Simulation summary

We ran HISS+SOC on a 2D slab of scandium tantalate (ScTaO4) [P2/m, no. 10] (number of layers: 2) and found that its calculated band gap is 5.89 eV.